Computed values

At the r2SCAN ΔSCF on HSE06 geometries level, an O atom (bonded to 2 Si at 1.68 to 1.78 Å and 1 Hf at 2.50 Å; 1.8 Å from the defect's centre; 0.3 Å into the amorphous HfSiO4 from the interface) at a Si dangling bond (backed by two Si and one O) (charge -1; 0.3 Å into the Si from the interface) in a stack of HfSiO4 film on the Si(001) substrate (remark: atoms' shifts narrowly missed their lab check; one small model of the interface) shows an O 1s core-level shift with respect to the mean binding energy in the interior of a-HfSiO4 without the defect of -0.62 eV.
According to HSE06 ΔSCF on r2SCAN geometries, an O atom (of a hydroxyl; neighbours Ga at 2.08 Å (which has 5 O), Ga at 2.13 Å (5 O), In at 2.20 Å (6 O); H at 1.000 Å; 1.0 Å from the defect) at interstitial H (charge +1; as a hydroxyl; nearest metals In at 2.5 Å, In at 2.5 Å, In at 2.7 Å, Ga at 2.7 Å and Ga at 2.7 Å) in amorphous In-Ga oxide (In:Ga = 1:2) (remark: a learned potential made the glass; without the cell's charged background, about 0.2 eV higher per unit of positive charge) has an O 1s chemical shift in binding energy, referenced to the average of all O sites in the defect-free film of 0.99 eV.
According to r2SCAN ΔSCF, an O atom (of a hydroxyl; neighbours Ga at 1.87 Å (which has 4 O), Ga at 1.91 Å (4 O); H at 1.009 Å; 1.01 Å from the defect) at interstitial H (charge +1; as a hydroxyl; nearest metals Ga at 2.4 Å, Ga at 2.5 Å, Ga at 2.5 Å, Zn at 3.0 Å and Ga at 3.1 Å) in amorphous gallium-zinc oxide (5:1 Ga:Zn) (remark: a learned potential made the glass; without the cell's charged background, about 0.2 eV higher per unit of positive charge) has an O 1s chemical shift in binding energy, referenced to the average of all O sites in the defect-free film of 1.88 eV.
At the HSE06 ΔSCF on r2SCAN geometries level, an O atom (neighbours Ga at 1.96 Å (which has 5 O), Zn at 2.06 Å (5 O), In at 2.11 Å (5 O), In at 2.32 Å (5 O); 2.42 Å from the defect) at an O vacancy (charge +2; the missing O was bonded to 2 In, 1 Ga and 1 Zn; nearest metals In at 2.1 Å, Ga at 2.2 Å, In at 2.3 Å, Zn at 2.6 Å and In at 3.2 Å) in amorphous In-Ga-Zn oxide (In:Ga:Zn = 2:3:1) (remark: not checked against measurements; a learned potential made the glass; without the cell's charged background, about 0.2 eV higher per unit of positive charge) shows an O 1s chemical shift in binding energy, referenced to the average of all O sites in the defect-free film of 0.59 eV.
At the HSE06 ΔSCF on r2SCAN+rVV10 geometries level, an O atom (in a molecule with no bond to the surface; bonded to C; one of 2 alike) of intact adsorbed CoCp(CO)2 on amorphous InGaZnO4 with 6.9 OH per nm² (coverage 0.86 per nm²) (remark: not checked against measurements; one small patch, and a learned potential made the glass; the surface is metastable, as it has a lower form) shows a core-level O 1s binding-energy shift (relative to O bonded to C in gaseous CoCp(CO)2) of -0.37 eV.
At the PBEsol ΔSCF on HSE06 geometries level, an O atom (bonded to 2 Si at 1.63 to 1.64 Å with an angle of 150°; 0.0 Å from the defect's centre; 4.2 Å into the amorphous SiO2 from the interface) at an O dangling bond (backed by one Si) (charge +1; 4.2 Å into the amorphous SiO2 from the interface) in a stack of SiO2 on Si(111) (remark: atoms' shifts narrowly missed their lab check; one small model of the interface; atoms move off their sites; the defect has rebonded away from its first site; a final state kept from drawing electrons into an empty level; not converged with the cell's size) shows an O 1s core-level shift (CLS) referenced to the same atom in the defect-free cell of -0.29 eV and an O 1s core-level shift in the initial-state approximation, with respect to the same atom in the absence of the defect of 0.36 eV.
According to r2SCAN ΔSCF on HSE06 geometries, an O atom (bonded to 3 Al at 1.74 to 1.99 Å; 2.0 Å from the defect's centre; 4.1 Å into the amorphous Al2O3 from the interface) at an O vacancy (charge +2; 2.6 Å into the amorphous Al2O3 from the interface) in a stack of amorphous Al2O3 film on a β-Ga2O3(-201) substrate (remark: atoms' shifts narrowly missed their lab check; one small model of the interface; the glass has partly ordered; includes a wider rearrangement of the stack) has an O 1s core-level shift (CLS) referenced to the same atom in the defect-free cell of 1.49 eV.
According to HSE06 ΔSCF on r2SCAN+rVV10 geometries, an O atom (in C4H13N2OSi; bonded to H and Si; accepting an H bond from O, donating an H bond to O) of the adsorbed product of the step O-SiH(NMe2)2* + H2O2 → O-Si(NMe2)2(OH)* + H2O (earlier: SiH(NMe2)3 binds at O-H and loses NMe2 as HNMe2) on α-cristobalite SiO2(101) with 4.9 single silanols per nm² (coverage 0.61 per nm²) (remark: not checked against measurements; the product may have lower forms) has an O 1s XPS chemical shift vs. O bonded to both H and O in the free H2O2 molecule of -2.39 eV.
At the HSE06 ΔSCF on r2SCAN geometries level, an O atom (of a hydroxyl; neighbours In at 2.24 Å (which has 6 O), In at 2.25 Å (5 O), Zn at 2.27 Å (5 O); H at 0.970 Å; 0.97 Å from the defect) at interstitial H (charge +1; as a hydroxyl; nearest metals In at 2.6 Å, In at 2.6 Å, Zn at 2.7 Å, Zn at 2.7 Å and In at 3.0 Å) in amorphous In-Ga-Zn oxide (In:Ga:Zn = 5:1:6) (remark: a learned potential made the glass; without the cell's charged background, about 0.2 eV higher per unit of positive charge) shows an O 1s chemical shift in binding energy, referenced to the average of all O sites in the defect-free film of 1.32 eV.
At the PBEsol ΔSCF on r2SCAN geometries level, a pair made of Lu on the Hf site and Zr on the Hf site (Lu_{Hf}–Zr_{Hf}) in monoclinic hafnium oxide [P21/c, no. 14] (charge -1, atom: O with 1 Zr at 2.00 Å, 1 Hf at 2.09 Å and 1 Lu at 2.15 Å, 2.0 Å from the defect) (remark: such values missed their lab check) shows an O 1s BE shift referenced to the same crystallographic site in the pristine host of -0.50 eV and an O 1s binding energy minus its site-averaged value in the defect-free lattice of -0.74 eV.
At the HSE06 ΔSCF on r2SCAN geometries level, an O atom (neighbours In at 2.04 Å (which has 6 O), In at 2.09 Å (6 O), In at 2.09 Å (5 O)) in amorphous indium-zinc oxide (5:1 In:Zn) (defect-free, quenched sample 5) (remark: not checked against measurements; a learned potential made the glass) shows an O 1s chemical shift in binding energy, referenced to the average of all O sites in the defect-free film of -0.45 eV.
According to r2SCAN ΔSCF on HSE06 geometries, an O atom (bonded to 1 H at 0.96 Å, 1 Si at 1.67 Å and 1 Zr at 2.28 Å; bonded to the added H; 1.6 Å into the amorphous SiO2 from the interface) at interstitial H (charge +1; 2.0 Å into the amorphous SiO2 from the interface) in a stack of amorphous ZrO2 on an amorphous SiO2 substrate (remark: atoms' shifts narrowly missed their lab check; one small model of the interface; includes this model's interface dipole; not converged with the cell's size) has an O 1s core-level shift with respect to the mean binding energy in the interior of a-ZrO2 without the defect of 3.65 eV.
According to r2SCAN ΔSCF, an O atom (neighbours Ga at 1.95 Å (which has 4 O), Zn at 2.09 Å (5 O), In at 2.20 Å (5 O), In at 2.23 Å (6 O); 2.53 Å from the defect) at an O vacancy holding one H (charge +1; as H on metal; the missing O was bonded to 1 In, 1 Ga and 1 Zn; nearest metals Ga at 1.8 Å, In at 2.1 Å, Zn at 2.3 Å, Ga at 3.1 Å and In at 3.7 Å) in amorphous In-Ga-Zn oxide (In:Ga:Zn = 3:2:1) (remark: not checked against measurements; a learned potential made the glass; without the cell's charged background, about 0.2 eV higher per unit of positive charge) has an O 1s chemical shift in binding energy, referenced to the average of all O sites in the defect-free film of 0.25 eV.
According to r2SCAN ΔSCF on HSE06 geometries, an O atom (bonded to 1 H at 0.96 Å and 2 In at 2.10 to 2.19 Å; bonded to the added H; 4.0 Å into the amorphous InGaZnO4 from the interface) at an O vacancy with added 2 H (charge +4; 6.0 Å into the amorphous InGaZnO4 from the interface) in a stack of amorphous SiO2 on an amorphous InGaZnO4 substrate (remark: atoms' shifts narrowly missed their lab check; one small model of the interface; includes a wider rearrangement of the stack; an unsure alignment; the passivant doesn't stay bonded at the defect) has an O 1s core-level shift (CLS) referenced to the same atom in the defect-free cell of 2.10 eV.
At the r2SCAN ΔSCF on HSE06 geometries level, an O atom (bonded to 1 H at 0.96 Å, 1 Zn at 2.04 Å, 1 Hf at 2.16 Å and 1 In at 2.28 Å; bonded to the added H; 1.2 Å into the amorphous In3GaZn2O8 from the interface) at an O vacancy with added NH (charge +2; 0.4 Å into the amorphous In3GaZn2O8 from the interface) in a stack of amorphous HfO2 on amorphous In3GaZn2O8 (remark: atoms' shifts narrowly missed their lab check; one small model of the interface; includes a wider rearrangement of the stack; the passivant doesn't stay bonded at the defect; a lower structure may be missing) shows an O 1s core-level shift (CLS) referenced to the same atom in the defect-free cell of 2.33 eV.
At the HSE06 ΔSCF on r2SCAN geometries level, an O atom (neighbours Ga at 1.93 Å (which has 4 O), Zn at 1.99 Å (3 O), Zn at 2.01 Å (4 O), Zn at 2.03 Å (4 O); 2.59 Å from the defect) at an O vacancy holding one H (charge -1; as H on metal; the missing O was bonded to 2 In and 2 Zn; nearest metals Zn at 1.9 Å, In at 2.1 Å, Zn at 2.7 Å, In at 3.0 Å and Ga at 3.2 Å) in In-Ga-Zn oxide (amorphous, 1:1:2 metal atomic ratio) (remark: not checked against measurements; a learned potential made the glass; metals trap two of the electrons, and in HSE06 such forms are almost never as stable as charge +1; without the cell's charged background, about 0.2 eV higher per unit of positive charge) shows an O 1s chemical shift in binding energy, referenced to the average of all O sites in the defect-free film of 0.93 eV.